Simulation summary

PBEsol run on Hf2Ge (space group I4/mcm, no. 140), Fe atom occupying a Ge lattice site, 1/8 substitution finished: D(E) averaged from about 0.4 eV below to about 0.4 eV above EF = 0.750 states/eV per atom
HSE12s run on RhPt (space group I41/amd, no. 141), neutral Pt vacancy defect, 32-atom supercell finished: D(E) averaged from about 0.4 eV below to about 0.4 eV above EF = 1.029 states/eV per atom
optB88-vdW run on NbMo2Pt (space group P42/mmc, no. 131) finished: D(E) averaged from about 0.4 eV below to about 0.4 eV above EF = 1.117 states/eV per atom
LDA run on Cu6Zn6In (space group C2/m, no. 12) finished: D(E) averaged from about 0.4 eV below to about 0.4 eV above EF = 0.214 states/eV per atom
r2SCAN run on LaCu2Ga3 (space group P6/mmm, no. 191), Pb atom occupying a Ga lattice site, 1/18 substitution finished: D(E) averaged from about 0.4 eV below to about 0.4 eV above EF = 0.316 states/eV per atom
r2SCAN+rVV10 run on Nb2CoNi3 (space group P63/mmc, no. 194), Fe atom occupying a Co lattice site, 1/6 substitution finished: D(E) averaged from about 0.4 eV below to about 0.4 eV above EF = 1.131 states/eV per atom, spin polarisation near the Fermi level = -5.53 %, maximum local spin moment = 2.926 μ_B
r2SCAN+SOC run on ZrCuGa (space group F-43m, no. 216) finished: D(E) averaged from about 0.4 eV below to about 0.4 eV above EF = 0.193 states/eV per atom
LDA run on YBiS (space group P4/nmm, no. 129) (remark: doubtful) finished: D(E) averaged from about 0.4 eV below to about 0.4 eV above EF = 0.148 states/eV per atom
PBEsol run on FeIr3 (space group P4/mmm, no. 123), Sb atom occupying an Ir lattice site (site 2 of 2), 1/24 substitution finished: D(E) averaged from about 0.4 eV below to about 0.4 eV above EF = 1.085 states/eV per atom, spin polarisation near the Fermi level = 1.34 %, maximum local spin moment = 2.438 μ_B
HISS run on Ca3MgPd8 (space group R3m, no. 160), Hf atom occupying a Ca lattice site (next to 3 Ca, 1 Mg and 12 Pd), 1/12 substitution finished: D(E) averaged from about 0.4 eV below to about 0.4 eV above EF = 0.359 states/eV per atom
r2SCAN run on TiNb2 (space group I4/mmm, no. 139) finished: D(E) averaged from about 0.4 eV below to about 0.4 eV above EF = 1.528 states/eV per atom
TASK run on LaYAsSb (space group R3m, no. 160) finished: D(E) averaged from about 0.4 eV below to about 0.4 eV above EF = 0.052 states/eV per atom
vdW-DF2 run on Lu5Ir2 (space group C2/c) finished: D(E) averaged from about 0.4 eV below to about 0.4 eV above EF = 0.859 states/eV per atom
r2SCAN+D3(BJ) run on Sc5Ge3 (space group P63/mcm, no. 193), Na atom occupying a Sc lattice site (15-fold site), 1/20 substitution finished: D(E) averaged from about 0.4 eV below to about 0.4 eV above EF = 0.564 states/eV per atom
r2SCAN run on L21 FeCo2Ge, Ni atom occupying a Fe lattice site, dopant: Ni, 12.5% finished: D(E) averaged from about 0.4 eV below to about 0.4 eV above EF = 0.341 states/eV per atom, spin polarisation near the Fermi level = -12.10 %, total spin moment per cell = 45.44 μ_B, maximum local spin moment = 3.130 μ_B
SOGGA run on La5Sn3O (space group Fmmm, no. 69), Cl atom occupying an O lattice site, 1/4 substitution finished: D(E) averaged from about 0.4 eV below to about 0.4 eV above EF = 0.895 states/eV per atom
HISS run on Mo2P3 (space group P-6m2) finished: D(E) averaged from about 0.4 eV below to about 0.4 eV above EF = 0.147 states/eV per atom
PBEsol run on YbFe2Ge2 (space group I4/mmm, no. 139), Zn atom occupying a Ge lattice site, 1/10 substitution finished: D(E) averaged from about 0.4 eV below to about 0.4 eV above EF = 2.608 states/eV per atom, spin polarisation near the Fermi level = -16.41 %, total spin moment per cell = 14.07 μ_B, maximum local spin moment = 1.733 μ_B
PBEsol run on ordered TiTa0.25Nb0.75Ru2 (space group R-3m, no. 166), W atom occupying a Ti lattice site (site 1 of 2), dopant: W, 8.33% finished: D(E) averaged from about 0.4 eV below to about 0.4 eV above EF = 0.757 states/eV per atom
r2SCAN run on Ta2W3Mo2 (space group C2/m, no. 12), Ti atom occupying a Ta lattice site, 1/8 substitution finished: D(E) averaged from about 0.4 eV below to about 0.4 eV above EF = 0.572 states/eV per atom
EV93 run on CaLaY2Ru (space group P4/mmm), neutral Y vacancy (site 1 of 2), 30-atom cell finished: D(E) averaged from about 0.4 eV below to about 0.4 eV above EF = 1.028 states/eV per atom
HSE06 run on FePt3Ni2 (space group Cmmm, no. 65), neutral Ni antisite on the Pt site (next to 2 Fe, 6 Ni and 4 Pt), 36-atom supercell (remark: doubtful: the cells may be in different spin or electronic states, so their differences needn't come from the stated change) finished: D(E) averaged from about 0.4 eV below to about 0.4 eV above EF = 0.290 states/eV per atom, spin polarisation near the Fermi level = -29.84 %, total spin moment per cell = 41.94 μ_B, maximum local spin moment = 3.676 μ_B
HSE06 run on Ta4AlC3 MAX phase, Ge atom occupying a C lattice site (site 1 of 2), dopant: Ge, 4.17% finished: D(E) averaged from about 0.4 eV below to about 0.4 eV above EF = 0.266 states/eV per atom
BLYP run on Ru7Ni3 (space group P-6m2, no. 187) finished: D(E) averaged from about 0.4 eV below to about 0.4 eV above EF = 1.268 states/eV per atom, spin polarisation near the Fermi level = -17.37 %, maximum local spin moment = 0.573 μ_B